the gas-phase ligand exchange SiHCl3 + Al(N(CH3)2)3 → SiHCl2N(CH3)2 + Al(N(CH3)2)2Cl by transition-state theory with Eckart tunneling on PBE0-D3(BJ)//ωB97X-D3(BJ) (remark: not checked against measurements; overstated, as the saddle lies below the reactants) => log10 k at 100 °C (high-pressure limit, k in cm³ molecule⁻¹ s⁻¹) -13.4, log10 k at 200 °C (high-pressure limit, k in cm³ molecule⁻¹ s⁻¹) -13.9, log10 k at 300 °C (high-pressure limit, k in cm³ molecule⁻¹ s⁻¹) -14.2, log10 k at 400 °C (high-pressure limit, k in cm³ molecule⁻¹ s⁻¹) -14.3
free pair of neutral scandium and thallium atoms, energetically lowest electronic state obtained by scalar-relativistic r2SCAN => HOMO level at 1.3 Å separation -3.74 eV, HOMO level at 1.4 Å separation -3.86 eV, HOMO level at 1.5 Å separation -3.87 eV, HOMO level at 1.6 Å separation -3.60 eV, HOMO level at 1.8 Å separation -3.52 eV, HOMO level at 2 Å separation -3.35 eV
amorphous InGaZnO₄ with one O atom replaced by N, at an O site originally bonded to Ga at 1.93 Å, Zn at 1.95 Å, Ga at 1.97 Å by HSE06 (remark: a learned potential made the glass; not checked against measurements, and a related check on crystals missed; one site in one model) => reaction energy for filling the oxygen vacancy with ½N₂ (charge state 0 → -1, Fermi level at the CBM, negative if favorable) 0.69 eV, reaction energy for filling the oxygen vacancy with ½N₂ (charge state +2 → -1, Fermi level at the CBM, negative if favorable) 1.82 eV
bare RuAl(110) surface, C atom (in CH3; bonded to 3 H, and to Al and 2 Ru of the surface; one of 2 alike) of reacted InMe3 (split into CH3In (on Al and Ru) and 2 × CH3 (on Al and Ru)), coverage = 1.00/nm2 by r2SCAN ΔSCF on r2SCAN+rVV10 geometries (remark: not checked against measurements; other products may be lower) => C 1s core-level shift (CLS) referenced to C with 3 H and one In as bonded neighbors in the free TMIn molecule, corrected by adding the work function of the adsorbate-free surface -0.39 eV, initial-state part of the C 1s shift (relative to C bonded to 3 H and In in gaseous InMe3, after adding the adsorbate-free surface's work function) 2.43 eV, final-state (screening) part of the C 1s shift (relative to C bonded to 3 H and In in gaseous InMe3, after adding the adsorbate-free surface's work function) -2.82 eV